Relaxed structures from a DFT study of Nb on Pt's site at the 1/2⟨110⟩ edge dislocation in Pt (Fm-3m)

They can include metastable forms and reference structures, such as a clean host or a free molecule. Learned potentials proposed many of the starting structures, and made any amorphous part.

The defect in the dipole's cell (NbPt743), relaxed in PBEsol with the first 502 atoms held:
744
Lattice="43.3988 0 0 0.072 27.0599 2.4003 0 0 9.6012" pbc="T T T"
Pt 17.412 1.173 0.75
Pt 43.316 1.232 0.742
Pt 14.518 1.335 0.722
Pt 2.809 1.381 0.715
Pt 5.726 1.518 0.681
Pt 11.602 1.488 0.688
Pt 8.665 1.58 0.66
Pt 23.445 7.534 0.747
Pt 37.28 7.6 0.739
Pt 20.682 7.667 0.737
Pt 40.041 7.738 0.734
Pt 17.937 7.819 0.743
Pt 42.781 7.883 0.747
Pt 26.065 0.703 0.82
Pt 23.182 0.847 0.796
Pt 20.296 1.009 0.775
Pt 40.439 1.08 0.767
Pt 26.212 7.436 0.76
Pt 28.977 7.391 0.767
Pt 31.743 7.41 0.764
Pt 34.511 7.485 0.752
Pt 2.082 8.025 0.79
Pt 15.229 7.973 0.779
Pt 12.57 8.113 0.848
Pt 4.732 8.146 0.865
Pt 9.952 8.165 0.94
Pt 7.347 8.165 0.953
Pt 4.16 3.632 1.438
Pt 13.181 3.594 1.448
Pt 7.147 3.736 1.368
Pt 10.206 3.72 1.379
Pt 38.896 3.206 1.547
Pt 18.976 3.287 1.53
Pt 16.093 3.446 1.497
Pt 41.762 3.354 1.523
Pt 1.244 3.5 1.489
Pt 27.537 2.889 1.6
Pt 30.361 2.869 1.604
Pt 33.193 2.94 1.588
Pt 24.699 2.99 1.579
Pt 21.845 3.13 1.555
Pt 36.039 3.062 1.568
Pt 24.885 9.754 1.558
Pt 22.155 9.873 1.556
Pt 19.439 10.027 1.564
Pt 41.279 10.098 1.567
Pt 16.738 10.197 1.588
Pt 0.58 10.257 1.594
Pt 3.273 10.402 1.622
Pt 14.047 10.358 1.616
Pt 5.969 10.489 1.647
Pt 11.354 10.469 1.641
Pt 19.589 16.937 1.589
Pt 16.879 17.1 1.604
Pt 14.154 17.236 1.605
Pt 3.203 17.269 1.608
Pt 5.941 17.346 1.603
Pt 11.42 17.329 1.602
Pt 8.681 17.368 1.6
Pt 8.66 10.507 1.666
Pt 8.688 5.866 1.974
Pt 5.533 5.843 2.118
Pt 2.531 5.758 2.249
Pt 11.842 5.82 2.151
Pt 20.533 5.422 2.327
Pt 37.377 5.354 2.34
Pt 40.203 5.492 2.32
Pt 17.694 5.571 2.301
Pt 43.044 5.632 2.295
Pt 14.817 5.712 2.26
Pt 4.418 26.31 2.348
Pt 28.963 5.125 2.381
Pt 31.757 5.147 2.376
Pt 26.166 5.177 2.37
Pt 34.561 5.232 2.36
Pt 23.356 5.284 2.35
Pt 23.561 12.097 2.366
Pt 20.851 12.245 2.371
Pt 18.147 12.415 2.383
Pt 42.578 12.48 2.388
Pt 1.885 12.632 2.4
Pt 15.444 12.582 2.395
Pt 4.597 12.744 2.408
Pt 12.735 12.714 2.404
Pt 7.311 12.796 2.412
Pt 10.022 12.786 2.411
Pt 21.097 19.15 2.407
Pt 18.365 19.305 2.425
Pt 15.608 19.448 2.42
Pt 1.774 19.486 2.419
Pt 4.543 19.587 2.405
Pt 7.31 19.64 2.396
Pt 10.076 19.632 2.397
Pt 12.842 19.562 2.407
Pt 21.693 25.793 2.423
Pt 18.806 25.957 2.397
Pt 42.058 26.018 2.387
Pt 15.921 26.121 2.374
Pt 1.537 26.17 2.368
Pt 13.036 26.275 2.353
Pt 1.36 1.307 3.129
Pt 15.967 1.255 3.136
Pt 13.063 1.415 3.107
Pt 4.264 1.453 3.1
Pt 10.136 1.548 3.07
Pt 7.193 1.566 3.065
Pt 35.895 7.538 3.145
Pt 22.062 7.597 3.141
Pt 19.306 7.742 3.137
Pt 38.662 7.667 3.135
Pt 41.415 7.81 3.138
Pt 24.624 0.771 3.207
Pt 21.739 0.927 3.186
Pt 18.854 1.091 3.163
Pt 41.877 1.156 3.155
Pt 27.594 7.406 3.165
Pt 30.36 7.392 3.167
Pt 33.126 7.441 3.159
Pt 24.828 7.48 3.154
Pt 16.577 7.897 3.157
Pt 0.738 7.955 3.165
Pt 13.893 8.047 3.209
Pt 3.413 8.092 3.224
Pt 22.232 14.465 3.167
Pt 19.528 14.634 3.18
Pt 16.824 14.803 3.191
Pt 0.512 14.858 3.198
Pt 14.113 14.948 3.196
Pt 3.228 14.984 3.2
Pt 11.395 15.045 3.199
Pt 5.949 15.063 3.201
Pt 8.673 15.086 3.201
Pt 17.132 21.625 3.233
Pt 3.105 21.793 3.205
Pt 14.31 21.76 3.21
Pt 5.91 21.883 3.187
Pt 8.705 21.911 3.182
Pt 11.502 21.864 3.191
Pt 6.042 8.174 3.312
Pt 11.258 8.158 3.294
Pt 19.969 21.476 3.258
Pt 8.649 8.152 3.365
Pt 5.642 3.694 3.805
Pt 8.679 3.743 3.753
Pt 11.704 3.664 3.817
Pt 20.412 3.208 3.944
Pt 40.328 3.28 3.936
Pt 17.537 3.367 3.915
Pt 43.2 3.428 3.908
Pt 14.642 3.522 3.876
Pt 2.696 3.568 3.866
Pt 26.121 2.932 3.99
Pt 28.95 2.867 4.005
Pt 31.775 2.895 3.998
Pt 34.614 2.997 3.978
Pt 23.274 3.057 3.967
Pt 37.467 3.132 3.958
Pt 26.252 9.711 3.96
Pt 23.519 9.808 3.956
Pt 20.795 9.947 3.958
Pt 39.924 10.019 3.959
Pt 18.087 10.111 3.975
Pt 42.631 10.178 3.98
Pt 1.927 10.334 4.009
Pt 15.392 10.281 4.002
Pt 12.701 10.422 4.028
Pt 4.62 10.455 4.034
Pt 20.938 16.852 3.976
Pt 18.236 17.021 3.999
Pt 1.836 17.214 4.011
Pt 15.518 17.173 4.006
Pt 4.572 17.314 4.006
Pt 12.788 17.289 4.004
Pt 7.311 17.365 4.002
Pt 10.051 17.356 4.001
Pt 18.685 23.761 4.029
Pt 15.818 23.917 4.005
Pt 1.624 23.961 3.997
Pt 4.471 24.086 3.977
Pt 12.964 24.055 3.982
Pt 7.304 24.162 3.959
Pt 10.127 24.151 3.961
Pt 7.317 10.505 4.061
Pt 10.005 10.495 4.056
Pt 21.567 23.601 4.061
Pt 7.119 5.864 4.41
Pt 10.266 5.852 4.442
Pt 4.008 5.808 4.603
Pt 13.348 5.773 4.622
Pt 21.946 5.351 4.739
Pt 38.789 5.422 4.731
Pt 19.116 5.496 4.715
Pt 16.263 5.643 4.684
Pt 41.62 5.563 4.709
Pt 1.079 5.698 4.677
Pt 11.596 26.341 4.74
Pt 5.856 26.368 4.736
Pt 8.725 26.417 4.723
Pt 27.565 5.142 4.778
Pt 30.359 5.126 4.781
Pt 24.762 5.225 4.761
Pt 33.158 5.183 4.77
Pt 35.968 5.289 4.751
Pt 22.205 12.166 4.768
Pt 19.498 12.329 4.777
Pt 16.796 12.501 4.79
Pt 0.532 12.559 4.795
Pt 3.24 12.694 4.805
Pt 14.09 12.654 4.8
Pt 5.954 12.777 4.811
Pt 8.666 12.799 4.812
Pt 11.379 12.758 4.808
Pt 19.736 19.228 4.82
Pt 16.989 19.379 4.824
Pt 3.159 19.541 4.813
Pt 14.225 19.51 4.814
Pt 5.927 19.62 4.8
Pt 8.693 19.644 4.795
Pt 11.458 19.604 4.801
Pt 23.141 25.712 4.838
Pt 20.248 25.875 4.81
Pt 17.364 26.039 4.785
Pt 0.098 26.094 4.778
Pt 2.978 26.243 4.759
Pt 14.478 26.2 4.764
Pt 43.316 1.232 5.543
Pt 14.518 1.335 5.522
Pt 2.809 1.381 5.516
Pt 5.725 1.518 5.482
Pt 11.602 1.488 5.488
Pt 8.665 1.58 5.461
Pt 23.445 7.534 5.547
Pt 37.28 7.6 5.54
Pt 20.682 7.667 5.538
Pt 40.041 7.738 5.535
Pt 17.937 7.819 5.544
Pt 42.781 7.883 5.548
Pt 26.065 0.703 5.62
Pt 23.182 0.847 5.596
Pt 20.296 1.009 5.575
Pt 40.439 1.08 5.568
Pt 17.412 1.173 5.55
Pt 26.212 7.436 5.561
Pt 28.977 7.391 5.568
Pt 31.743 7.41 5.564
Pt 34.511 7.485 5.552
Pt 2.082 8.025 5.591
Pt 15.229 7.973 5.579
Pt 12.57 8.113 5.649
Pt 20.88 14.547 5.573
Pt 18.177 14.72 5.586
Pt 1.869 14.926 5.6
Pt 15.47 14.881 5.594
Pt 4.588 15.03 5.601
Pt 12.755 15.003 5.598
Pt 7.311 15.082 5.602
Pt 10.034 15.073 5.6
Pt 18.548 21.551 5.645
Pt 1.698 21.734 5.615
Pt 15.719 21.695 5.622
Pt 4.509 21.844 5.595
Pt 12.904 21.818 5.6
Pt 7.308 21.906 5.583
Pt 10.102 21.896 5.585
Pt 4.732 8.146 5.665
Pt 9.952 8.165 5.741
Pt 21.398 21.403 5.675
Pt 7.347 8.165 5.753
Pt 4.16 3.632 6.238
Pt 13.181 3.594 6.249
Pt 7.147 3.735 6.168
Pt 10.206 3.72 6.18
Pt 38.896 3.205 6.348
Pt 18.976 3.287 6.331
Pt 16.093 3.446 6.298
Pt 41.762 3.354 6.324
Pt 1.244 3.5 6.29
Pt 27.537 2.889 6.4
Pt 30.361 2.869 6.405
Pt 33.193 2.94 6.389
Pt 24.699 2.99 6.379
Pt 21.845 3.13 6.356
Pt 36.039 3.062 6.368
Pt 24.885 9.754 6.358
Pt 22.155 9.873 6.356
Pt 19.439 10.027 6.365
Pt 41.279 10.098 6.368
Pt 16.738 10.197 6.388
Pt 0.58 10.257 6.395
Pt 3.273 10.402 6.422
Pt 14.048 10.358 6.416
Pt 5.969 10.489 6.448
Pt 11.354 10.469 6.441
Pt 19.589 16.937 6.389
Pt 16.879 17.1 6.404
Pt 14.154 17.236 6.406
Pt 3.203 17.269 6.409
Pt 5.941 17.346 6.404
Pt 11.42 17.329 6.403
Pt 8.681 17.368 6.401
Pt 20.124 23.681 6.444
Pt 17.25 23.84 6.417
Pt 0.196 23.89 6.408
Pt 3.049 24.027 6.387
Pt 14.389 23.989 6.393
Pt 5.89 24.133 6.367
Pt 11.543 24.111 6.371
Pt 8.715 24.169 6.358
Pt 8.66 10.507 6.466
Pt 8.688 5.866 6.775
Pt 5.533 5.843 6.918
Pt 2.531 5.758 7.05
Pt 11.842 5.82 6.951
Pt 20.533 5.422 7.128
Pt 37.377 5.354 7.141
Pt 40.203 5.492 7.121
Pt 17.694 5.571 7.102
Pt 43.044 5.632 7.095
Pt 14.817 5.712 7.061
Pt 4.418 26.31 7.148
Pt 7.292 26.408 7.126
Pt 10.159 26.393 7.129
Pt 28.963 5.125 7.181
Pt 31.757 5.147 7.177
Pt 26.166 5.177 7.171
Pt 34.561 5.232 7.161
Pt 23.356 5.284 7.151
Pt 23.561 12.097 7.166
Pt 20.851 12.245 7.172
Pt 18.147 12.415 7.183
Pt 42.578 12.48 7.188
Pt 1.885 12.632 7.2
Pt 15.444 12.582 7.196
Pt 4.597 12.744 7.208
Pt 12.735 12.714 7.205
Pt 7.311 12.796 7.213
Pt 10.022 12.786 7.211
Pt 21.097 19.15 7.208
Pt 18.365 19.305 7.225
Pt 15.608 19.448 7.22
Pt 1.774 19.486 7.22
Pt 4.543 19.587 7.206
Pt 7.31 19.64 7.197
Pt 10.076 19.632 7.197
Pt 12.842 19.562 7.208
Pt 21.693 25.793 7.224
Pt 18.806 25.957 7.197
Pt 42.058 26.018 7.188
Pt 15.921 26.121 7.175
Pt 1.537 26.17 7.169
Pt 13.036 26.275 7.153
Pt 1.36 1.307 7.93
Pt 15.967 1.255 7.937
Pt 13.063 1.415 7.907
Pt 4.264 1.453 7.901
Pt 10.136 1.548 7.87
Pt 7.193 1.566 7.866
Pt 35.895 7.538 7.946
Pt 22.062 7.597 7.942
Pt 19.306 7.742 7.938
Pt 38.662 7.667 7.936
Pt 41.415 7.81 7.938
Pt 24.624 0.771 8.008
Pt 21.739 0.927 7.986
Pt 18.854 1.091 7.963
Pt 41.877 1.156 7.956
Pt 27.594 7.406 7.965
Pt 30.36 7.392 7.967
Pt 33.126 7.441 7.959
Pt 24.828 7.48 7.954
Pt 16.577 7.897 7.957
Pt 0.738 7.955 7.966
Pt 13.893 8.047 8.01
Pt 3.413 8.092 8.025
Pt 22.232 14.465 7.968
Pt 19.528 14.634 7.98
Pt 16.824 14.803 7.991
Pt 0.512 14.858 7.998
Pt 14.113 14.948 7.997
Pt 3.228 14.984 8.001
Pt 11.395 15.045 7.999
Pt 5.949 15.063 8.002
Pt 8.673 15.086 8.002
Pt 17.132 21.625 8.033
Pt 3.105 21.793 8.005
Pt 14.31 21.76 8.011
Pt 5.91 21.883 7.988
Pt 8.705 21.911 7.982
Pt 11.502 21.864 7.991
Pt 6.042 8.174 8.112
Pt 11.258 8.158 8.095
Pt 19.969 21.476 8.059
Pt 8.649 8.152 8.166
Pt 5.642 3.694 8.605
Pt 8.679 3.743 8.554
Pt 11.704 3.664 8.617
Pt 20.412 3.208 8.744
Pt 40.328 3.28 8.737
Pt 17.537 3.367 8.716
Pt 43.2 3.428 8.709
Pt 14.642 3.523 8.676
Pt 2.696 3.568 8.667
Pt 26.121 2.932 8.791
Pt 28.95 2.867 8.806
Pt 31.775 2.895 8.799
Pt 34.614 2.997 8.779
Pt 23.274 3.057 8.768
Pt 37.467 3.132 8.758
Pt 26.252 9.711 8.76
Pt 23.519 9.808 8.757
Pt 20.795 9.947 8.759
Pt 39.924 10.019 8.759
Pt 18.087 10.111 8.775
Pt 42.631 10.178 8.78
Pt 1.927 10.334 8.809
Pt 15.392 10.281 8.803
Pt 12.701 10.422 8.828
Pt 4.62 10.455 8.834
Pt 20.938 16.852 8.777
Pt 18.236 17.021 8.799
Pt 1.836 17.214 8.811
Pt 15.518 17.173 8.807
Pt 4.572 17.314 8.806
Pt 12.788 17.289 8.805
Pt 7.311 17.365 8.802
Pt 10.051 17.356 8.802
Pt 18.685 23.761 8.83
Pt 15.818 23.917 8.805
Pt 1.624 23.961 8.798
Pt 4.471 24.086 8.777
Pt 12.964 24.055 8.782
Pt 7.304 24.162 8.76
Pt 10.127 24.151 8.762
Pt 7.317 10.505 8.862
Pt 10.005 10.495 8.857
Pt 21.567 23.601 8.862
Pt 7.119 5.864 9.211
Pt 10.266 5.852 9.242
Pt 4.008 5.808 9.403
Pt 13.348 5.773 9.423
Pt 21.946 5.351 9.539
Pt 38.789 5.422 9.531
Pt 19.116 5.496 9.516
Pt 16.263 5.643 9.485
Pt 41.62 5.563 9.51
Pt 1.079 5.698 9.477
Pt 11.596 26.341 9.541
Pt 5.856 26.368 9.536
Pt 8.725 26.417 9.523
Pt 27.565 5.142 9.578
Pt 30.359 5.126 9.581
Pt 24.762 5.225 9.562
Pt 33.158 5.183 9.57
Pt 35.968 5.289 9.551
Pt 22.205 12.166 9.569
Pt 19.498 12.329 9.577
Pt 16.796 12.501 9.59
Pt 0.532 12.559 9.595
Pt 3.24 12.694 9.605
Pt 14.09 12.654 9.601
Pt 5.954 12.777 9.611
Pt 8.666 12.799 9.613
Pt 11.379 12.758 9.609
Pt 19.736 19.228 9.62
Pt 16.989 19.379 9.625
Pt 3.159 19.541 9.613
Pt 14.225 19.51 9.614
Pt 5.927 19.62 9.6
Pt 8.693 19.644 9.596
Pt 11.458 19.604 9.602
Pt 23.141 25.712 9.638
Pt 20.248 25.875 9.61
Pt 17.364 26.039 9.586
Pt 0.098 26.094 9.578
Pt 2.978 26.243 9.559
Pt 14.478 26.2 9.565
Pt 20.88 14.547 10.374
Pt 18.177 14.72 10.386
Pt 1.869 14.926 10.4
Pt 15.47 14.881 10.395
Pt 4.588 15.03 10.401
Pt 12.755 15.003 10.398
Pt 7.311 15.082 10.402
Pt 10.034 15.073 10.401
Pt 18.548 21.551 10.445
Pt 1.698 21.734 10.415
Pt 15.719 21.695 10.422
Pt 4.509 21.844 10.396
Pt 12.904 21.818 10.4
Pt 7.308 21.906 10.383
Pt 10.102 21.896 10.385
Pt 21.398 21.403 10.475
Pt 20.124 23.681 11.244
Pt 17.25 23.84 11.217
Pt 0.196 23.89 11.208
Pt 3.049 24.027 11.188
Pt 14.389 23.989 11.194
Pt 5.89 24.133 11.167
Pt 11.543 24.111 11.171
Pt 8.715 24.169 11.158
Pt 7.292 26.408 11.927
Pt 10.159 26.393 11.93
Pt 28.932 0.627 0.842
Pt 31.807 0.659 0.829
Pt 34.683 0.777 0.808
Pt 37.563 0.925 0.789
Pt 27.666 16.542 1.507
Pt 30.351 16.539 1.493
Pt 24.973 16.621 1.534
Pt 33.053 16.622 1.491
Pt 35.764 16.686 1.546
Pt 27.622 9.683 1.561
Pt 30.362 9.672 1.56
Pt 33.1 9.72 1.557
Pt 35.835 9.813 1.552
Pt 38.565 9.943 1.553
Pt 22.284 16.766 1.562
Pt 38.455 16.837 1.577
Pt 41.156 17.002 1.6
Pt 0.473 17.149 1.611
Pt 29.038 18.878 2.193
Pt 31.655 18.878 2.2
Pt 26.426 18.884 2.275
Pt 34.278 18.936 2.295
Pt 26.28 11.997 2.361
Pt 29.003 11.953 2.358
Pt 31.726 11.975 2.359
Pt 34.445 12.047 2.36
Pt 37.162 12.162 2.362
Pt 39.872 12.318 2.372
Pt 23.785 18.999 2.36
Pt 36.954 19.064 2.371
Pt 39.669 19.213 2.42
Pt 42.414 19.359 2.431
Pt 36.305 25.717 2.442
Pt 39.182 25.863 2.412
Pt 27.508 25.504 2.497
Pt 30.448 25.482 2.507
Pt 24.592 25.633 2.455
Pt 33.396 25.564 2.469
Pt 30.367 14.241 3.144
Pt 27.655 14.254 3.147
Pt 33.079 14.285 3.15
Pt 30.373 0.624 3.238
Pt 27.5 0.652 3.234
Pt 33.247 0.711 3.22
Pt 36.121 0.849 3.198
Pt 39.001 1.003 3.18
Pt 24.941 14.33 3.156
Pt 35.789 14.388 3.158
Pt 38.496 14.537 3.172
Pt 41.202 14.702 3.185
Pt 40.857 21.533 3.249
Pt 0.288 21.672 3.228
Pt 22.842 21.333 3.298
Pt 35.118 21.254 3.322
Pt 38.013 21.386 3.271
Pt 25.807 21.221 3.401
Pt 32.038 21.185 3.521
Pt 28.946 21.166 3.59
Pt 29.017 16.529 3.895
Pt 31.711 16.547 3.889
Pt 26.323 16.573 3.923
Pt 34.409 16.624 3.917
Pt 23.63 16.689 3.948
Pt 28.991 9.667 3.96
Pt 31.731 9.683 3.958
Pt 34.468 9.755 3.954
Pt 37.201 9.871 3.951
Pt 37.104 16.758 3.962
Pt 39.8 16.923 3.991
Pt 42.51 17.079 4.008
Pt 39.289 23.665 4.047
Pt 42.161 23.818 4.02
Pt 33.493 23.377 4.133
Pt 24.475 23.451 4.112
Pt 36.408 23.511 4.081
Pt 27.439 23.327 4.183
Pt 30.48 23.311 4.214
Pt 27.735 18.863 4.634
Pt 30.335 18.861 4.604
Pt 25.114 18.931 4.721
Pt 32.966 18.875 4.667
Pt 35.627 18.981 4.746
Pt 30.364 11.948 4.759
Pt 24.919 12.04 4.763
Pt 27.64 11.965 4.758
Pt 33.086 11.988 4.767
Pt 35.804 12.092 4.762
Pt 38.519 12.235 4.764
Pt 41.226 12.399 4.779
Pt 22.449 19.073 4.788
Pt 38.302 19.138 4.809
Pt 41.031 19.288 4.829
Pt 0.391 19.425 4.826
Pt 37.74 25.787 4.829
Pt 40.618 25.941 4.801
Pt 28.983 25.468 4.907
Pt 31.937 25.511 4.88
Pt 26.05 25.56 4.876
Pt 34.849 25.632 4.854
Pt 29.009 14.231 5.545
Pt 31.722 14.25 5.544
Pt 28.938 0.622 5.638
Pt 31.806 0.658 5.631
Pt 34.68 0.776 5.609
Pt 37.56 0.924 5.589
Pt 26.297 14.283 5.551
Pt 34.435 14.326 5.551
Pt 23.585 14.391 5.562
Pt 37.144 14.452 5.566
Pt 39.849 14.619 5.578
Pt 42.556 14.782 5.592
Pt 42.271 21.604 5.637
Pt 24.306 21.27 5.735
Pt 36.56 21.315 5.706
Pt 39.43 21.46 5.665
Pt 33.619 21.205 5.797
Pt 27.359 21.185 5.897
Pt 30.512 21.156 5.976
Pt 27.675 16.538 6.309
Pt 30.367 16.523 6.291
Pt 24.977 16.622 6.335
Pt 33.061 16.571 6.3
Pt 35.756 16.678 6.346
Pt 27.62 9.679 6.36
Pt 30.362 9.664 6.361
Pt 33.1 9.714 6.362
Pt 35.834 9.806 6.354
Pt 38.566 9.937 6.352
Pt 22.284 16.767 6.362
Pt 38.449 16.839 6.378
Pt 41.153 17.003 6.4
Pt 0.473 17.149 6.41
Pt 40.725 23.742 6.432
Pt 25.95 23.383 6.545
Pt 34.945 23.445 6.512
Pt 23.016 23.523 6.484
Pt 37.843 23.589 6.464
Pt 28.965 23.297 6.605
Pt 32.005 23.329 6.569
Pt 29.046 18.862 7.015
Pt 31.67 18.859 7.041
Pt 26.43 18.881 7.078
Pt 34.291 18.923 7.127
Pt 28.997 11.936 7.156
Pt 26.278 11.994 7.161
Pt 31.725 11.969 7.163
Pt 34.446 12.047 7.165
Pt 37.168 12.144 7.159
Pt 39.874 12.315 7.171
Pt 23.787 18.998 7.158
Pt 36.96 19.06 7.196
Pt 39.668 19.213 7.227
Pt 42.413 19.357 7.226
Pt 36.289 25.709 7.242
Pt 39.177 25.863 7.214
Pt 27.519 25.498 7.292
Pt 30.464 25.466 7.299
Pt 24.593 25.633 7.255
Pt 33.386 25.561 7.273
Pt 27.654 14.246 7.948
Pt 30.362 14.228 7.941
Pt 33.078 14.309 7.949
Pt 30.368 0.629 8.039
Pt 27.497 0.656 8.033
Pt 33.243 0.712 8.02
Pt 36.12 0.849 7.996
Pt 38.999 1.001 7.978
Pt 24.941 14.329 7.956
Pt 35.794 14.379 7.956
Pt 38.497 14.531 7.97
Pt 41.202 14.7 7.985
Pt 40.861 21.531 8.048
Pt 0.289 21.671 8.025
Pt 22.843 21.332 8.1
Pt 38.001 21.389 8.081
Pt 25.804 21.219 8.199
Pt 35.058 21.277 8.157
Pt 31.994 21.156 8.337
Pt 28.922 21.168 8.365
Pt 29.021 16.526 8.697
Pt 26.323 16.569 8.721
Pt 31.713 16.585 8.704
Pt 23.628 16.686 8.747
Pt 34.399 16.673 8.731
Pt 28.991 9.665 8.763
Pt 31.731 9.688 8.762
Pt 34.467 9.762 8.758
Pt 37.201 9.87 8.754
Pt 37.102 16.755 8.763
Pt 39.803 16.918 8.79
Pt 42.513 17.076 8.806
Pt 39.291 23.664 8.844
Pt 42.163 23.817 8.818
Pt 24.477 23.451 8.912
Pt 36.397 23.515 8.882
Pt 27.441 23.329 8.98
Pt 30.466 23.314 9.017
Pt 33.451 23.377 8.955
Pt 27.721 18.862 9.434
Pt 30.374 18.89 9.395
Pt 25.099 18.93 9.523
Nb 32.995 18.881 9.465
Pt 24.92 12.039 9.564
Pt 27.642 11.965 9.56
Pt 30.364 11.957 9.559
Pt 33.085 12.015 9.561
Pt 35.804 12.102 9.562
Pt 38.518 12.234 9.566
Pt 41.225 12.398 9.58
Pt 35.605 18.999 9.553
Pt 22.447 19.073 9.588
Pt 38.33 19.133 9.611
Pt 41.057 19.286 9.628
Pt 0.397 19.425 9.625
Pt 37.737 25.784 9.625
Pt 40.618 25.94 9.599
Pt 28.975 25.476 9.708
Pt 31.921 25.51 9.694
Pt 26.051 25.56 9.674
Pt 34.839 25.631 9.655
Pt 29.011 14.24 10.345
Pt 31.724 14.279 10.343
Pt 26.297 14.282 10.352
Pt 23.585 14.39 10.362
Pt 34.433 14.355 10.35
Pt 37.145 14.457 10.364
Pt 39.85 14.617 10.378
Pt 42.556 14.781 10.393
Pt 42.279 21.605 10.439
Pt 24.311 21.272 10.539
Pt 36.564 21.323 10.49
Pt 39.447 21.459 10.457
Pt 33.522 21.202 10.643
Pt 27.369 21.188 10.701
Pt 30.466 21.183 10.79
Pt 40.73 23.742 11.232
Pt 25.948 23.384 11.345
Pt 23.016 23.523 11.284
Pt 34.965 23.452 11.304
Pt 37.856 23.588 11.26
Pt 28.945 23.312 11.42
Pt 31.973 23.346 11.393
